First-principles data

According to DFT-PBEsol, ordered Sc₀.₆Ga₀.₄N (I4/mmm, No. 139) (ε_biax = +2% in the (100) plane) has a lattice parameter c of 21.90 Å, a ρ_calc of 5.252 g/cm³, an average nearest-neighbor distance ⟨d_NN⟩ of 2.123 Å, a shortest center-to-vertex distance in the Ga coordination polyhedron of 2.019 Å, a maximum first-shell bond length around gallium of 2.231 Å and an ε_⊥ (normal to the (100) plane) of -0.974 %.